Compound; Case; Theory; Remark; Result
amorphous In-Ga oxide (In:Ga = 1:2); "O atom (bonded to 1 In and 2 Ga; to 2 In and 2 Ga without the defect; 3.79 Å from the defect) at an O vacancy holding one H (charge -1; as H on metal; the missing O was bonded to 3 Ga; nearest metals Ga at 2.0 Å, Ga at 2.0 Å, Ga at 2.6 Å, In at 3.2 Å and Ga at 3.3 Å)"; DFT (r2SCAN); "such values missed their lab check; a learned potential made the glass; metals trap two of the electrons, and in HSE06 such forms are almost never as stable as charge +1"; "quadrupole coupling C_Q of ¹⁷O 4.82 MHz; field-gradient asymmetry η 0.57"
non-crystalline In-Zn oxide of metal composition In:Zn = 2:1; O atom (bonded to 2 In and 1 Zn at 1.98 to 2.25 Å), non-defective cell, melt-quench realization 7; LAK on r²SCAN geometries; "such values missed their lab check; a learned potential made the glass"; quadrupole coupling C_Q of ¹⁷O 3.50 MHz
amorphous phase of In-Ga-Zn-O with 3:1:2 cation stoichiometry; "O atom (bonded to 3 In and 1 Ga; 3.83 Å from the defect) at an O vacancy holding two H (charge 0; as two H on metals; the missing O was bonded to 1 In and 2 Zn; nearest metals Zn at 2.0 Å, In at 2.0 Å, Zn at 2.3 Å, In at 3.2 Å and Ga at 3.5 Å)"; DFT (r2SCAN); "such values missed their lab check; a learned potential made the glass; the sign means little, as η is near 1"; "quadrupole coupling C_Q of ¹⁷O -2.80 MHz; field-gradient asymmetry η 0.91"
amorphous phase of In-Ga-Zn-O with 2:1:3 cation stoichiometry; "O atom (bonded to 3 Zn; 3.62 Å from the defect) at an O vacancy (charge 0; the missing O was bonded to 2 In and 1 Zn; nearest metals In at 1.7 Å, In at 2.2 Å, Zn at 2.4 Å, In at 3.0 Å and In at 3.1 Å)"; DFT (r2SCAN); "such values missed their lab check; a learned potential made the glass"; "quadrupole coupling C_Q of ¹⁷O 5.00 MHz; field-gradient asymmetry η 0.51"